With PBE, we obtain for TaMoC2 (P4/mmm) a density of states within about 0.2 eV of the Fermi energy of 0.470 states/eV per atom, an average Fermi velocity of 6.751 10⁵ m/s, a G_VRH of 189.0 GPa, an E_VRH of 475.4 GPa, an elastic stiffness c11 of 570.0 GPa and an elastic stiffness c12 of 261.2 GPa. Calculations on CoNiSi4 (R-3m) (+1.5% uniaxial strain along [0001]) with PBEsol yield a density of states within about 0.2 eV of the Fermi energy of 0.184 states/eV per atom and an E_strained − E_unstrained of 2.279 meV/atom. With SCAN, we obtain for Nb3TaCN2 (I4mm) (at 6 GPa) a density of states within about 0.2 eV of the Fermi energy of 0.403 states/eV per atom. Calculations on Na₄AgTl₃ (P-4m2, no. 115) with PBE (remark: doubtful) yield a density of states within about 0.2 eV of the Fermi energy of 0.403 states/eV per atom. With PBEsol, we obtain for cubic Laves phase HfNi₂ a density of states within about 0.2 eV of the Fermi energy of 0.642 states/eV per atom. With PBE, we obtain for D022 NbAl₃ (I4/mmm, no. 139) (pressure: 3 GPa) a density of states within about 0.2 eV of the Fermi energy of 0.133 states/eV per atom, a Drude plasma energy ħω_p averaged over directions of 1.645 eV, a Drude ħω_p (ab-plane component) of 1.604 eV, a ħω_p,c of 1.722 eV, a direction-averaged ρλ of 73.38 10⁻¹⁶ Ω m² and a basal-plane resistivity scaling figure of merit (ρ0λ) of 78.70 10⁻¹⁶ Ω m². With PBEsol, we obtain for ThV₂H₂ (P6/mmm, no. 191) a density of states within about 0.2 eV of the Fermi energy of 0.904 states/eV per atom, a G_VRH of 33.88 GPa, an E_VRH of 93.28 GPa, an elastic stiffness c11 of 165.5 GPa, an elastic stiffness c12 of 109.2 GPa and an elastic stiffness c13 of 107.2 GPa. With r2SCAN, we obtain for Pt₂GeSi (P2₁/m, no. 11) a density of states within about 0.2 eV of the Fermi energy of 0.227 states/eV per atom. Calculations on LaTiAl2O6 (Imm2) with PBEsol yield a density of states within about 0.2 eV of the Fermi energy of 0.186 states/eV per atom, a spin polarization around the Fermi energy of 99.94 % and a maximum spin magnetic moment on a single atom of 0.863 μB. Calculations on Nb₄CN₃ (Pm, no. 6) (under biaxial strain of -1% in the (100) plane) with PBE yield a density of states within about 0.2 eV of the Fermi energy of 0.452 states/eV per atom, an E_strained − E_unstrained of 1.643 meV/atom and a mean in-plane normal stress in the tension-positive convention of -1.908 GPa. With revPBE, we obtain for PtAu (P4/mmm, no. 123) (under biaxial strain of +0.5% in the (110) plane) a density of states within about 0.2 eV of the Fermi energy of 0.813 states/eV per atom, an average Fermi velocity of 4.808 10⁵ m/s, an E_strained − E_unstrained of 0.152 meV/atom and a mean in-plane normal stress in the tension-positive convention of 0.458 GPa. Calculations on BaSrFeBiO6 (F-43m) (+1% uniaxial strain along [110]) with r2SCAN (remark: not the ground state; doubtful) yield a density of states within about 0.2 eV of the Fermi energy of 0.050 states/eV per atom and a spin polarization around the Fermi energy of 47.10 %. Calculations on Ni2ZrGeN4 (Cm) (on the lattice of Pb2ZrGeN4) with PBEsol yield a density of states within about 0.2 eV of the Fermi energy of 0.584 states/eV per atom, a spin polarization around the Fermi energy of 2.28 % and a maximum spin magnetic moment on a single atom of 0.707 μB. Calculations on HfTiN₂ (Pmmn, no. 59) with PBE yield a density of states within about 0.2 eV of the Fermi energy of 0.358 states/eV per atom. With revPBE+U, we obtain for SnCdSTe (R3m, no. 160) (remark: doubtful) a density of states within about 0.2 eV of the Fermi energy of 0.073 states/eV per atom. With PW91, we obtain for θ-Ni₂Si a density of states within about 0.2 eV of the Fermi energy of 0.579 states/eV per atom. With r2SCAN+D3(BJ)-ATM, we obtain for Pd₇Ga₃ (C2/m, no. 12) (under biaxial strain of -2% in the (001) plane) a density of states within about 0.2 eV of the Fermi energy of 0.262 states/eV per atom. Calculations on HfSnS2Te2 (P3m1) (-0.5% biaxial strain in the (0001) plane) with PBE+D3(BJ) yield a density of states within about 0.2 eV of the Fermi energy of 0.289 states/eV per atom, an E_strained − E_unstrained of 0.413 meV/atom and a mean in-plane normal stress in the tension-positive convention of -0.497 GPa. With PBE+D3, we obtain for rhombohedral Sb (R-3m) (-2% biaxial strain in the (0001) plane) (remark: doubtful) a density of states within about 0.2 eV of the Fermi energy of 0.130 states/eV per atom. Calculations on Co2Ru2SiGe (P-6m2) (at 4 GPa) with revPBE yield a density of states within about 0.2 eV of the Fermi energy of 1.385 states/eV per atom and a maximum spin magnetic moment on a single atom of 0.000 μB. With LDA, we obtain for InLiO (P4/mmm, no. 123) ((001) in-plane biaxial strain of -2.25%, no out-of-plane cell relaxation) a density of states within about 0.2 eV of the Fermi energy of 0.134 states/eV per atom, an E_strained − E_unstrained of 7.809 meV/atom and a mean in-plane normal stress in the tension-positive convention of -4.800 GPa. With SCAN, we obtain for MgW (Cmmm, no. 65) a density of states within about 0.2 eV of the Fermi energy of 0.520 states/eV per atom and an average Fermi velocity of 5.353 10⁵ m/s. With AM05, we obtain for Be₂SeSO₂ (R3m, no. 160) a density of states within about 0.2 eV of the Fermi energy of 0.175 states/eV per atom. Calculations on L11 NiCu with PBEsol (remark: doubtful) yield a density of states within about 0.2 eV of the Fermi energy of 0.855 states/eV per atom.